Computed values

Compound; Space group; Case; Theory; Result
YZrAs (yttrium zirconium arsenide); -; (100)-oriented slab, ~8 Å thick, indexed on the ordered crystal's axes, outermost Y replaced by Er; GGA-PBEsol; "average nearest-neighbor distance 2.844 Å; vertical height h between the lowest and highest atoms 6.295 Å; nearest-neighbour distance from a substitution site to the rest of the slab 2.960 Å"
orthorhombic VIr (100) surface; -; 5.8 Å slab; r²SCAN; "average nearest-neighbor distance 2.367 Å; film thickness (nucleus to nucleus) 4.963 Å; minimum distance between any two atoms 2.240 Å"
W-Co-Ni compound WCo2Ni; I4/mmm; (100)-oriented surface, 3.6 Å slab; r²SCAN; "average nearest-neighbor distance 2.416 Å; film thickness (nucleus to nucleus) 1.948 Å; minimum distance between any two atoms 2.411 Å"
Ti-Ru-Zn compound Ti5Ru4Zn; P4/mmm; (101)-oriented surface, 9.0 Å slab; r²SCAN; "average nearest-neighbor distance 2.542 Å; film thickness (nucleus to nucleus) 8.028 Å; minimum distance between any two atoms 2.426 Å"